r2SCAN molecular dynamics run on pristine (110) facet of RuAl, recoil ejection of Ru from the surface, kick along the outward normal to the Ru atom, which has 4 Ru-Ru and 6 Ru-Al bonds to the surface and is outermost, 1.00 nm² cell at 0 K, one trajectory after a recoil of 7.863 eV finished: magnetic moment within the Ru's atomic spheres (at 14.7 fs) = 1.02 μB, magnetic moment within the Ru's atomic spheres (at 27.36 fs) = 1.89 μB, magnetic moment within the Ru's atomic spheres (at 44.26 fs) = 2.46 μB, magnetic moment within the Ru's atomic spheres (at 63.91 fs) = 2.74 μB, magnetic moment within the Ru's atomic spheres (at 83 fs) = 2.86 μB, magnetic moment within the Ru's atomic spheres (at 114.17 fs) = 3.00 μB